DFT results

compound	space group	case	lab value	method	K_0 [GPa]
Be2Cd3SSe4	Imm2, no. 44	-	-	r²SCAN	60
Sc4TaCd5	P4/mmm, no. 123	-	-	r²SCAN	82
Ga2AlSb2P	Imm2, no. 44	-	-	GGA-PBEsol	62
Ru3CuPtNi7	Pmmm, no. 47	-	-	PET-OMat-S (machine-learned potential)	206
CsCl-type PdIn	-	-	-	r²SCAN	132
CsAgCdS2	I-4m2, no. 119	-	-	GGA-PBEsol	32
SiGe	P63mc	-	-	HSE	85
Ga2PN	Pmc21	-	-	GAM	104
MgAgAs-type HfNiSn	-	-	-	r²SCAN	139
RhSi2	Fm-3m	on the lattice of RhGe2	-	GGA-PBEsol	94
TaCoNi2	P4/mmm, no. 123	-	-	EAM (force field)	219
MnIrCoPb	F-43m, no. 216	-	-	HSE	136
Ba2AsBr	R-3m, no. 166	-	-	r²SCAN	27
HfCo5	F-43m, no. 216	-	-	PET-OMat-S (machine-learned potential)	165
VFeCoAu	Pmmm	-	-	PET-OMat-S (machine-learned potential)	141
CdS	R3m	-	CdS (P63mc): bulk modulus = 59 GPa	SOGGA	63
LiNiO6I	P312, no. 149	-	-	PBEsol+U	74
CdGa2GeAs4	I-42m, no. 121	cell parameters taken from CdGa2SnAs4	-	GGA-PBEsol	50
LiLuNiSn	F-43m, no. 216	-	-	PET-OMat-S (machine-learned potential)	86
SrPbMo2O8	I-4, no. 82	-	-	MACE-MPA-0 (machine-learned potential)	68
Cd3BeSe4	R3m	-	-	PET-MAD-S 1.6 (machine-learned potential)	52
KLuS2	R-3m, no. 166	-	-	CHGNet 0.3.0 (machine-learned potential)	40
Mg3ZnSn2Si2O12	P1, no. 1	-	-	SevenNet-l3i5+D3(BJ) (machine-learned potential)	104
Au2AgSn4	R-3m, no. 166	-	-	PET-OMAD-S (machine-learned potential)	73